Calculated properties

| Compound | Symmetry | System | Theory | Result |
|---|---|---|---|---|
| ScPt2Cu | I4/mmm | - | PBEsol | density of states within about 0.2 eV of the Fermi level 0.343 states/eV per atom; mean Fermi velocity 6.160 10⁵ m/s; shear modulus (Hill average) 76.26 GPa; Young's modulus (Hill average) 201.6 GPa; elastic constant C11 257.5 GPa; elastic constant C12 151.7 GPa |
| InAl3B2As6 | P3m1 | - | N12 | formation energy 0.0 eV per atom |
| cubic ScPdCuSn | F-43m | - | HSE06 | density of states within about 0.2 eV of the Fermi level 0.262 states/eV per atom; mean Fermi velocity 6.466 10⁵ m/s; shear modulus (Hill average) 35.09 GPa; Young's modulus (Hill average) 95.90 GPa; elastic constant C11 135.5 GPa; elastic constant C12 111.8 GPa |
| tetragonal BaCu2O2 | I4_1/amd | +4.5% [001]/[100] shear strain | r²SCAN | static dielectric constant 15 |
| Be2Cd3STe4 | Imm2 | at 8 GPa | r²SCAN | longest distance from Cd to its first shell of neighbours 2.749 Å; change in volume -11.87 % |
| CuPt-ordered Ga0.5Al0.5As | - | - | GFN1-xTB (tight binding) | volume 24 Å³ per atom |
| BaHfAs2O8 | C2/m | - | r²SCAN+D3(BJ)-ATM | formation energy -2.4 eV per atom |
| Cs4BeSb2 | R-3m | - | r²SCAN+D3(BJ)-ATM | formation energy -0.5 eV per atom |